Relaxed structures from a DFT study of the etch step *InCl2 + Cl2(g) → *InCl2-Cl + Cl (on 1 As) (Cl2 splitting its Cl-Cl bond; once the site has reacted with 2 Cl2) on bare InAs(110)

They can include metastable forms and reference structures, such as a clean host or a free molecule. Learned potentials proposed many of the starting structures, and made any amorphous part.

A slab (As30Cl4In30), relaxed in r2SCAN+rVV10 with the first 24 atoms held:
64
Lattice="12.9027 0 0 0 12.1648 0 0 0 27.5" pbc="T T F"
As 2.15 1.718 6.001
As 6.451 1.719 6
As 10.752 1.718 6.001
As 2.151 7.801 6
As 6.451 7.801 6
As 10.752 7.801 6
In 0 0.429 6.723
In 4.301 0.43 6.723
In 8.601 0.43 6.723
In 0 6.512 6.723
In 4.301 6.512 6.723
In 8.602 6.512 6.723
In 2.15 3.001 8.326
In 6.451 3 8.326
In 10.753 3.001 8.326
In 2.151 9.083 8.326
In 6.451 9.083 8.326
In 10.752 9.083 8.326
As 0 4.536 8.421
As 4.301 4.535 8.42
As 8.602 4.535 8.42
As 0 10.617 8.421
As 4.301 10.618 8.421
As 8.602 10.618 8.421
As 2.103 1.488 10.499
As 10.762 1.505 10.548
In 4.355 6.134 10.522
In 8.629 6.133 10.526
In 12.856 6.098 10.546
As 2.139 7.587 10.53
As 6.445 1.504 10.597
As 6.486 7.702 10.597
As 10.749 7.707 10.608
In 8.609 12.128 10.609
In 12.867 12.082 10.603
In 4.269 12.155 10.575
As 8.689 4.433 12.507
As 4.403 4.453 12.54
In 2.202 3.011 12.63
As 0.039 4.537 12.643
As 4.159 10.579 12.685
In 10.862 2.926 12.789
In 2.057 8.986 12.773
In 6.431 9.256 12.796
As 12.889 10.635 12.794
In 6.553 2.916 12.863
In 10.722 9.084 12.927
As 8.615 10.741 12.886
In 4.003 6.25 14.322
In 12.86 6.425 14.426
In 8.833 6.015 14.536
In 0.222 0.384 14.633
In 8.858 0.599 14.583
As 6.449 7.316 14.625
In 3.556 12.093 14.717
As 2.219 2.073 15.033
As 11.023 1.816 15.21
As 2.101 7.726 15.157
As 10.715 7.684 15.21
As 6.829 2.066 15.45
Cl 5.751 11.856 15.853
Cl 8.176 4.115 16.139
Cl 1.71 10.94 16.175
Cl 6.448 8.386 16.546

A slab (As30Cl6In30), relaxed in r2SCAN+rVV10 with the first 24 atoms held:
66
Lattice="12.9027 0 0 0 12.1648 0 0 0 27.5" pbc="T T F"
As 2.15 1.718 6.001
As 6.451 1.719 6
As 10.752 1.718 6.001
As 2.151 7.801 6
As 6.451 7.801 6
As 10.752 7.801 6
In 0 0.429 6.723
In 4.301 0.43 6.723
In 8.601 0.43 6.723
In 0 6.512 6.723
In 4.301 6.512 6.723
In 8.602 6.512 6.723
In 2.15 3.001 8.326
In 6.451 3 8.326
In 10.753 3.001 8.326
In 2.151 9.083 8.326
In 6.451 9.083 8.326
In 10.752 9.083 8.326
As 0 4.536 8.421
As 4.301 4.535 8.42
As 8.602 4.535 8.42
As 0 10.617 8.421
As 4.301 10.618 8.421
As 8.602 10.618 8.421
As 2.102 1.499 10.511
In 4.367 6.125 10.516
In 8.627 6.129 10.531
As 2.139 7.559 10.506
As 6.441 1.512 10.604
As 10.772 1.515 10.555
In 12.842 6.087 10.553
As 6.487 7.706 10.602
As 10.744 7.704 10.608
In 8.614 12.144 10.601
In 12.874 12.081 10.605
In 4.266 12.161 10.574
As 8.682 4.43 12.513
As 4.385 4.464 12.53
In 2.194 3.01 12.66
As 0.04 4.553 12.671
In 2.075 8.983 12.709
As 4.16 10.589 12.692
In 10.864 2.933 12.805
In 6.446 9.293 12.782
As 12.884 10.61 12.794
In 6.534 2.926 12.875
In 10.703 9.076 12.929
As 8.626 10.768 12.878
In 4.107 6.282 14.316
In 12.859 6.462 14.438
In 0.215 0.371 14.622
In 8.835 0.623 14.589
In 8.841 5.998 14.551
As 6.499 7.379 14.627
In 3.541 12.089 14.739
As 2.193 2.059 15.054
As 11.02 1.805 15.214
As 10.701 7.693 15.223
As 2.113 7.761 15.178
As 6.803 2.078 15.466
Cl 5.742 11.855 15.854
Cl 8.146 4.122 16.151
Cl 1.702 10.908 16.167
Cl 3.179 5.419 16.546
Cl 6.468 8.395 16.568
Cl 4.121 3.802 17.764

A slab (As30Cl6In30), relaxed in r2SCAN+rVV10 with the first 24 atoms held:
66
Lattice="12.9027 0 0 0 12.1648 0 0 0 27.5" pbc="T T F"
As 2.15 1.718 6.001
As 6.451 1.719 6
As 10.752 1.718 6.001
As 2.151 7.801 6
As 6.451 7.801 6
As 10.752 7.801 6
In 0 0.429 6.723
In 4.301 0.43 6.723
In 8.601 0.43 6.723
In 0 6.512 6.723
In 4.301 6.512 6.723
In 8.602 6.512 6.723
In 2.15 3.001 8.326
In 6.451 3 8.326
In 10.753 3.001 8.326
In 2.151 9.083 8.326
In 6.451 9.083 8.326
In 10.752 9.083 8.326
As 0 4.536 8.421
As 4.301 4.535 8.42
As 8.602 4.535 8.42
As 0 10.617 8.421
As 4.301 10.618 8.421
As 8.602 10.618 8.421
In 4.263 0.043 10.523
As 10.779 1.527 10.545
In 8.626 6.142 10.515
As 2.144 7.557 10.505
As 2.097 1.539 10.555
As 6.448 1.528 10.601
In 4.342 6.079 10.553
In 12.863 6.065 10.576
As 6.468 7.679 10.599
As 10.757 7.69 10.61
In 12.885 12.104 10.586
In 8.622 12.153 10.601
As 8.674 4.431 12.481
As 4.302 4.451 12.613
As 4.202 10.54 12.562
As 0.048 4.58 12.748
In 2.039 9.014 12.684
As 12.868 10.633 12.75
In 2.13 2.933 12.816
In 10.866 2.95 12.788
In 6.502 9.282 12.767
In 6.508 2.972 12.856
In 10.719 9.079 12.925
As 8.651 10.789 12.88
In 4.057 6.356 14.333
In 3.778 0.016 14.484
In 8.839 6.004 14.506
In 12.842 6.54 14.489
In 8.846 0.656 14.596
As 6.492 7.374 14.617
In 0.069 0.17 14.792
As 2.158 1.799 15.194
As 11.019 1.866 15.179
As 10.651 7.723 15.245
As 2.09 7.895 15.174
As 6.792 2.107 15.434
Cl 5.795 11.708 15.79
Cl 8.039 4.097 16.114
Cl 0.137 10.619 16.491
Cl 3.14 5.52 16.591
Cl 6.523 8.333 16.584
Cl 4.056 3.902 17.783

A slab (As30Cl6In30), relaxed in r2SCAN+rVV10 with the first 24 atoms held:
66
Lattice="12.9027 0 0 0 12.1648 0 0 0 27.5" pbc="T T F"
As 2.15 1.718 6.001
As 6.451 1.719 6
As 10.752 1.718 6.001
As 2.151 7.801 6
As 6.451 7.801 6
As 10.752 7.801 6
In 0 0.429 6.723
In 4.301 0.43 6.723
In 8.601 0.43 6.723
In 0 6.512 6.723
In 4.301 6.512 6.723
In 8.602 6.512 6.723
In 2.15 3.001 8.326
In 6.451 3 8.326
In 10.753 3.001 8.326
In 2.151 9.083 8.326
In 6.451 9.083 8.326
In 10.752 9.083 8.326
As 0 4.536 8.421
As 4.301 4.535 8.42
As 8.602 4.535 8.42
As 0 10.617 8.421
As 4.301 10.618 8.421
As 8.602 10.618 8.421
As 2.126 1.47 10.486
As 10.751 1.528 10.545
In 4.372 6.128 10.534
In 8.615 6.131 10.527
As 2.144 7.552 10.496
As 6.431 1.502 10.601
In 12.863 6.075 10.56
As 6.481 7.722 10.599
As 10.748 7.669 10.581
In 8.603 12.131 10.604
In 12.848 12.113 10.564
In 4.278 12.11 10.66
In 2.29 3.149 12.474
As 8.711 4.481 12.53
As 4.48 4.538 12.638
As 12.846 10.553 12.645
As 0.085 4.559 12.711
In 2.046 8.942 12.716
In 10.875 2.974 12.766
In 6.381 9.284 12.803
In 6.604 2.912 12.858
In 10.679 9.048 12.878
As 4.072 10.587 12.868
As 8.609 10.743 12.862
In 4.085 6.363 14.429
In 0.018 0.228 14.499
In 8.971 0.636 14.514
In 0.002 6.486 14.479
As 2.371 1.507 14.565
In 8.913 6.015 14.606
As 6.553 7.358 14.638
As 11.09 1.896 15.183
As 2.126 7.819 15.172
As 10.751 7.752 15.199
As 6.912 2.032 15.38
In 3.462 11.383 15.408
Cl 6.042 11.988 15.376
Cl 1.988 2.96 16.197
Cl 8.369 4.289 16.268
Cl 0.848 10.89 16.29
Cl 6.719 8.505 16.494
Cl 3.951 10.402 17.478

A slab (As30Cl6In30), relaxed in r2SCAN+rVV10 with the first 24 atoms held:
66
Lattice="12.9027 0 0 0 12.1648 0 0 0 27.5" pbc="T T F"
As 2.15 1.718 6.001
As 6.451 1.719 6
As 10.752 1.718 6.001
As 2.151 7.801 6
As 6.451 7.801 6
As 10.752 7.801 6
In 0 0.429 6.723
In 4.301 0.43 6.723
In 8.601 0.43 6.723
In 0 6.512 6.723
In 4.301 6.512 6.723
In 8.602 6.512 6.723
In 2.15 3.001 8.326
In 6.451 3 8.326
In 10.753 3.001 8.326
In 2.151 9.083 8.326
In 6.451 9.083 8.326
In 10.752 9.083 8.326
As 0 4.536 8.421
As 4.301 4.535 8.42
As 8.602 4.535 8.42
As 0 10.617 8.421
As 4.301 10.618 8.421
As 8.602 10.618 8.421
As 2.116 1.484 10.488
As 10.78 1.514 10.533
In 12.844 6.088 10.54
As 2.128 7.569 10.514
In 8.62 0.009 10.562
As 6.441 1.525 10.615
In 4.332 6.115 10.567
In 8.615 6.109 10.556
As 6.471 7.694 10.619
As 10.732 7.68 10.593
In 12.876 12.077 10.604
In 4.277 12.159 10.564
In 2.253 3.006 12.609
As 8.639 4.419 12.562
As 0.037 4.472 12.591
As 4.427 4.532 12.65
In 6.421 9.412 12.683
As 4.097 10.584 12.68
In 10.829 2.903 12.788
In 2.066 8.883 12.794
As 0.005 10.581 12.757
As 8.668 10.774 12.798
In 6.486 2.885 12.93
In 10.738 9.056 12.895
In 12.876 6.352 14.354
In 0.155 0.349 14.56
In 8.823 0.561 14.576
In 9.041 5.873 14.649
In 3.459 12.105 14.702
In 3.623 5.691 14.827
As 7.135 7.935 14.869
As 2.105 2.059 15.008
As 10.982 1.784 15.202
As 2.033 7.669 15.156
As 10.825 7.664 15.189
As 6.778 1.973 15.498
Cl 5.666 11.913 15.865
Cl 1.687 10.895 16.136
Cl 8.168 4.174 16.235
Cl 5.402 7.536 16.158
Cl 8.069 9.399 16.195
Cl 4.148 4.356 16.717

A slab (As30Cl6In30), relaxed in r2SCAN+rVV10 with the first 24 atoms held:
66
Lattice="12.9027 0 0 0 12.1648 0 0 0 27.5" pbc="T T F"
As 2.15 1.718 6.001
As 6.451 1.719 6
As 10.752 1.718 6.001
As 2.151 7.801 6
As 6.451 7.801 6
As 10.752 7.801 6
In 0 0.429 6.723
In 4.301 0.43 6.723
In 8.601 0.43 6.723
In 0 6.512 6.723
In 4.301 6.512 6.723
In 8.602 6.512 6.723
In 2.15 3.001 8.326
In 6.451 3 8.326
In 10.753 3.001 8.326
In 2.151 9.083 8.326
In 6.451 9.083 8.326
In 10.752 9.083 8.326
As 0 4.536 8.421
As 4.301 4.535 8.42
As 8.602 4.535 8.42
As 0 10.617 8.421
As 4.301 10.618 8.421
As 8.602 10.618 8.421
As 2.104 1.502 10.511
As 10.753 1.505 10.541
In 4.353 6.119 10.536
In 8.626 6.124 10.532
In 12.849 6.101 10.545
As 2.138 7.58 10.527
As 6.444 1.502 10.592
As 6.481 7.694 10.591
As 10.741 7.703 10.61
In 8.605 12.124 10.608
In 12.863 12.098 10.592
In 4.266 12.162 10.572
As 8.69 4.414 12.504
As 0.038 4.521 12.632
As 4.423 4.459 12.573
In 2.221 3.013 12.658
In 2.043 9.052 12.715
As 4.164 10.602 12.692
In 10.859 2.908 12.789
In 6.425 9.254 12.778
As 12.854 10.656 12.782
In 6.555 2.895 12.866
In 10.706 9.076 12.93
As 8.606 10.741 12.886
In 4.078 6.259 14.378
In 12.759 6.371 14.436
In 8.818 5.987 14.538
In 0.207 0.385 14.641
In 8.846 0.591 14.597
As 6.492 7.356 14.651
In 3.536 12.084 14.747
As 2.055 7.66 15.023
As 2.205 2.07 15.056
As 11.009 1.817 15.215
As 10.673 7.685 15.228
As 6.808 2.044 15.459
Cl 5.739 11.853 15.859
Cl 8.16 4.108 16.141
Cl 1.665 10.898 16.124
Cl 6.691 8.467 16.517
Cl 3.211 7.967 17.343
Cl 4.252 8.119 19.232

A slab (As30Cl6In30), relaxed in r2SCAN+rVV10 with the first 24 atoms held:
66
Lattice="12.9027 0 0 0 12.1648 0 0 0 27.5" pbc="T T F"
As 2.15 1.718 6.001
As 6.451 1.719 6
As 10.752 1.718 6.001
As 2.151 7.801 6
As 6.451 7.801 6
As 10.752 7.801 6
In 0 0.429 6.723
In 4.301 0.43 6.723
In 8.601 0.43 6.723
In 0 6.512 6.723
In 4.301 6.512 6.723
In 8.602 6.512 6.723
In 2.15 3.001 8.326
In 6.451 3 8.326
In 10.753 3.001 8.326
In 2.151 9.083 8.326
In 6.451 9.083 8.326
In 10.752 9.083 8.326
As 0 4.536 8.421
As 4.301 4.535 8.42
As 8.602 4.535 8.42
As 0 10.617 8.421
As 4.301 10.618 8.421
As 8.602 10.618 8.421
In 4.262 0.042 10.524
As 10.779 1.527 10.545
In 8.625 6.143 10.515
As 2.143 7.557 10.506
As 2.097 1.538 10.555
As 6.448 1.527 10.601
In 4.341 6.079 10.552
In 12.863 6.065 10.576
As 6.468 7.679 10.599
As 10.756 7.69 10.61
In 12.885 12.103 10.587
In 8.622 12.152 10.601
As 8.673 4.431 12.48
As 4.301 4.45 12.612
As 4.201 10.54 12.563
As 0.047 4.58 12.747
In 2.038 9.013 12.686
In 2.129 2.933 12.815
In 10.865 2.95 12.787
In 6.502 9.283 12.767
As 12.867 10.632 12.75
In 6.508 2.972 12.855
In 10.719 9.078 12.926
As 8.651 10.788 12.88
In 4.059 6.356 14.331
In 3.778 0.016 14.486
In 8.839 6.003 14.505
In 12.842 6.539 14.49
In 8.845 0.656 14.596
As 6.493 7.374 14.616
In 0.068 0.171 14.791
As 2.157 1.799 15.194
As 11.017 1.867 15.178
As 10.651 7.722 15.245
As 2.091 7.892 15.176
As 6.79 2.107 15.434
Cl 5.793 11.704 15.792
Cl 8.036 4.096 16.113
Cl 0.136 10.622 16.492
Cl 3.14 5.516 16.589
Cl 6.524 8.33 16.585
Cl 4.061 3.905 17.783

A slab (As30Cl6In30), relaxed in r2SCAN+rVV10 with the first 24 atoms held:
66
Lattice="12.9027 0 0 0 12.1648 0 0 0 27.5" pbc="T T F"
As 2.15 1.718 6.001
As 6.451 1.719 6
As 10.752 1.718 6.001
As 2.151 7.801 6
As 6.451 7.801 6
As 10.752 7.801 6
In 0 0.429 6.723
In 4.301 0.43 6.723
In 8.601 0.43 6.723
In 0 6.512 6.723
In 4.301 6.512 6.723
In 8.602 6.512 6.723
In 2.15 3.001 8.326
In 6.451 3 8.326
In 10.753 3.001 8.326
In 2.151 9.083 8.326
In 6.451 9.083 8.326
In 10.752 9.083 8.326
As 0 4.536 8.421
As 4.301 4.535 8.42
As 8.602 4.535 8.42
As 0 10.617 8.421
As 4.301 10.618 8.421
As 8.602 10.618 8.421
As 2.11 1.501 10.511
As 10.763 1.495 10.54
In 4.347 6.128 10.53
In 8.631 6.137 10.521
In 12.853 6.096 10.544
As 2.135 7.584 10.521
As 6.435 1.504 10.596
As 6.481 7.696 10.594
As 10.749 7.708 10.611
In 8.603 12.129 10.608
In 12.875 12.085 10.604
In 4.263 12.151 10.579
As 8.706 4.399 12.473
As 0.044 4.519 12.633
As 4.415 4.503 12.595
In 2.229 3.02 12.651
As 4.144 10.579 12.692
In 10.879 2.898 12.786
In 2.042 8.979 12.759
In 6.419 9.265 12.78
As 12.882 10.638 12.796
In 6.548 2.928 12.851
In 10.714 9.086 12.931
As 8.607 10.743 12.885
In 3.997 6.301 14.397
In 12.838 6.408 14.402
In 8.842 5.991 14.481
In 0.229 0.379 14.645
In 8.845 0.597 14.59
As 6.484 7.323 14.619
In 3.563 12.074 14.754
As 2.227 2.063 15.047
As 2.041 7.746 15.146
As 11.019 1.807 15.214
As 10.697 7.662 15.201
As 6.82 2.083 15.439
Cl 5.735 11.795 15.889
Cl 8.138 4.083 16.107
Cl 1.708 10.936 16.202
Cl 6.791 8.436 16.508
Cl 4.29 8.115 17.94
Cl 2.514 7.864 18.858
